DFT results

PBE run on In2GaAlSb4 (indium gallium aluminum antimonide) (Cm), (010)-oriented surface, film 11.4 angstroms in thickness finished: surface energy = 0.40 J/m^2
PBEsol run on TiTaSi4 (F222), Sc substituting for Ti, 1 in 6 finished: N(E) within ~0.4 eV of E_F = 0.262 states/eV per atom
r2SCAN+rVV10 run on GeSb2Te4 (GST-124) (R3m) finished: calculated largest gap near E_F = 0.274 eV, calculated energy of the lowest unoccupied state relative to the highest occupied state = 0.274 eV
LDA run on HfSnSe4 (hafnium tin selenide) (C2/m), atomically thin sheet, 2L finished: work function Φ = 6.07 eV